Calculated properties

With r2SCAN, we obtain for Cu2PdF6 (No. 14) a magnetization M of 0.0 Bohr magnetons per atom.

With r2SCAN, we obtain for KPtAs (No. 198) a magnetization M of 0.0 Bohr magnetons per atom.

Calculations on Cs3LaF6 (No. 12) with r2SCAN yield a magnetization M of 0.0 Bohr magnetons per atom.

With r2SCAN+rVV10, we obtain for KGe2I5 (No. 140) a magnetization M of 0.0 Bohr magnetons per atom.

With r2SCAN, we obtain for CsRb3NaAu5 (No. 99) a magnetization M of 0.0 Bohr magnetons per atom.

With PBE, we obtain for NaCl-type indium arsenide a magnetization M of 0.0 Bohr magnetons per atom.

With PBE, we obtain for CsCl-type LuPd (No. 221) a magnetization M of 0.0 Bohr magnetons per atom.

Calculations on CsCrF3 (P4/mbm) with r2SCAN+U yield a magnetization M of 0.0 Bohr magnetons per atom.

Calculations on PHF2 (No. 36) with r2SCAN+rVV10 yield a magnetization M of 0.0 Bohr magnetons per atom.

Calculations on HfBe2 (No. 194) with r2SCAN yield a magnetization M of 0.0 Bohr magnetons per atom.

With r2SCAN, we obtain for ScAl4CON3 (No. 160) a magnetization M of 0.0 Bohr magnetons per atom.

With PBE, we obtain for KNaFe2O4 (No. 20) a magnetization M of 0.0 Bohr magnetons per atom.

With HSE06, we obtain for NaBaPO4 (No. 156) a magnetization M of 0.0 Bohr magnetons per atom.

With r2SCAN, we obtain for Pb2MgWO6 (lead magnesium tungstate) (No. 225) a magnetization M of 0.0 Bohr magnetons per atom.

Calculations on CeFe3Rh12 (P4/mmm) with r2SCAN yield a magnetization M of 0.0 Bohr magnetons per atom.

Calculations on Pt2SeBr2 (No. 141) with r2SCAN+rVV10 yield a magnetization M of 0.0 Bohr magnetons per atom.

Calculations on KNaO (No. 70) with PBE yield a magnetization M of 0.0 Bohr magnetons per atom.

With r2SCAN+U, we obtain for Cs2Co2O5 (Cmce) a magnetization M of 0.0 Bohr magnetons per atom.

Calculations on SiOS (No. 19) with r2SCAN yield a magnetization M of 0.0 Bohr magnetons per atom.

Calculations on LuIrZn2 (No. 225) with PBE yield a magnetization M of 0.0 Bohr magnetons per atom.

Calculations on Cu4Zn3 (No. 12) with r2SCAN yield a magnetization M of 0.0 Bohr magnetons per atom.

Calculations on AgTi3S6 (No. 163) with r2SCAN yield a magnetization M of 0.0 Bohr magnetons per atom.

Calculations on FeO(SO4) (No. 15) with r2SCAN+U yield a magnetization M of 0.0 Bohr magnetons per atom.

With r2SCAN+D4, we obtain for BiXeF9 (P-1) a magnetization M of 0.0 Bohr magnetons per atom.

Calculations on W2Cl7 (C2) with r2SCAN+U+rVV10 yield a magnetization M of 0.6 Bohr magnetons per atom.

Calculations on Zr2RhPd (No. 123) with r2SCAN yield a magnetization M of 0.0 Bohr magnetons per atom.

Calculations on Ag4BeF4 (No. 121) with HSE06 yield a magnetization M of 0.0 Bohr magnetons per atom.

Calculations on TlCaF5 (No. 125) with r2SCAN yield a magnetization M of 0.0 Bohr magnetons per atom.

With r2SCAN+U, we obtain for Mn2VO6 (No. 4) (remark: the magnetic order is undecided) a magnetization M of 0.8 Bohr magnetons per atom.

Calculations on UTa4C2N3 (No. 186) with r2SCAN yield a magnetization M of 0.0 Bohr magnetons per atom.

Calculations on NbAlB (Cmcm) with PBE yield a magnetization M of 0.0 Bohr magnetons per atom.

Calculations on Th2ZrPt3Sn3 (No. 156) with r2SCAN yield a magnetization M of 0.0 Bohr magnetons per atom.